Simulation summary

| compound | system | method | mean length of the bonds involved in the stretch [Å] | bond-projected interatomic force constant in Cartesian coordinates [eV/Å²] | relative contribution of the named vibration to the band [%] |
|---|---|---|---|---|---|
| α-cristobalite SiO2(101) with 4.9 single silanols per nm² | band of the Si-O stretch of O bonded to Hf and Si (mixed with the Hf-O stretch of O bonded to Hf and Si; one mode per cell) at the reacting site before the step O-HfCl3* + O → O-HfOCl2* + Cl (earlier: HfCl4 binds at O-H and loses Cl as HCl), 1.6 nm² cell | r²SCAN+rVV10 | 1.620 | 23.5 | 54 |